Computed values

crystal; symmetry; functional; shear modulus [GPa]; Young's modulus [GPa]
Na3BN2; P21/c, #14; r2SCAN+rVV10; 26; 67
UAl4; Imma; r²SCAN; 63; 151
GaInAg2Te2Se2; C2, #5; r²SCAN; 15; 41
DyCuPb; P63mc; GGA-PBEsol; 52; 129
Sc2S; P4/nmm, #129; r2SCAN+rVV10; 52; 129
Ga2CaTe4; I422, #97; r2SCAN+rVV10; 17; 43
CaLaAlO4; I4mm; DFT-LDA; 96; 244
BiBr2F; Immm, #71; r2SCAN+rVV10; 14; 34
PtGe7Te16; I-4, #82; r2SCAN+rVV10; 14; 35
Bi2RuSc6; P-62m, #189; r²SCAN; 39; 101
NbPSe; Immm; r²SCAN; 80; 200
Ta2Ge; Pnma; DFT-LDA; 109; 282
Co3La2SrO9; P-1, #2; r²SCAN; 70; 185
GaHf2Sb3; P-4m2, #115; r2SCAN+rVV10; 70; 171
Tb3Cu2Ge4; C2/m; r²SCAN; 61; 150
Si2Te; Pmmn, #59; r²SCAN; 25; 59
ZnIr2W; Pmm2, #25; r²SCAN; 81; 221
InPtLi2; F-43m, #216; r²SCAN; 25; 67
MnCa4F10; R-3m, #166; r2SCAN+U; 42; 109
BiPd2Te; P-6m2, #187; r²SCAN; 26; 73
HfTa2N; P4/nmm; r²SCAN; 82; 220
Mn3TaHf2; P4/mmm, #123; r²SCAN; 81; 207
Mn2Te3O8; C2/c, #15; r2SCAN+U; 25; 62
Al2Zn3S6; R3, #146; r²SCAN; 30; 76
Mo2VO6; P42/mnm, #136; r²SCAN; 126; 325
LTT NiLa2O4; -; r2SCAN+U; 54; 143
Pd3Rh; I4/mmm, #139; r²SCAN; 85; 224
SrSn3Te4; R-3m; r2SCAN+rVV10; 28; 68
MoAs2O6; Fmm2; r2SCAN+rVV10; 42; 102
RuCuO4; Cmmm, #65; r²SCAN; 88; 230
MnW7(P2O7)8; P-1; r2SCAN+U; 42; 102
Zn7ReLa8C8; Cm, #8; r²SCAN; 21; 56